compound, space group, theory, formation energy [eV per atom]
LiCu₃ZrTe₄, P-43m, PET-OMat-S (machine-learned potential), -0.50
PbHg₄S₂Se₃, Imm2, PBEsol, -0.18
Hg₈S₃Se₄Te, P4/mmm, PBEsol, -0.06
Ag₃AuIn₈, I4/m, PET-MAD-S 1.6 (machine-learned potential), -0.07